Calculated properties

With DD-PBE0 on HSE06 geometries, we obtain for a nearest-neighbor Ge_{Y}–v_{O} pair in cubic yttrium oxide (No. 206) (charge -2, spin 1/2, on the Y site with 6 O at a mean 2.28 Å, about C1 symmetry, nucleus: Y with 5 O at 2.23 to 2.29 Å, 3.24 Å from the atom with the most spin) (remark: the isotropic part lacks core polarization) an isotropic hyperfine constant a of yttrium-89 of -9.57 MHz and an A_dip(⁸⁹Y) (A∥ = A_iso + 2A_dip) of -1.56 MHz.